Calculated properties

hydroxylated (101) face of α-cristobalite SiO2 with 4.9 OH nm⁻² present as single silanols, band of the Hf-O stretch of OH bonded to Hf (mixed with the bend of OH bonded to Hf; the lower in wavenumber of 2 such; 2 modes per cell) at the reacting site before the step Hf-O-H* + HfCl4 → Hf-O-HfCl3* + HCl (earlier: HfCl4 binds at O-H and loses Cl as HCl, then H2O replaces the grafted group's Cl with OH, releasing HCl (three times)), 1.6 nm² cell
functional: r2SCAN+rVV10
average bond length for the stretching mode: 2.016 angstrom
interatomic force constant along the bond axis, from the Cartesian Hessian: 15.1 eV/Å²
relative contribution of the named vibration to the band: 61 %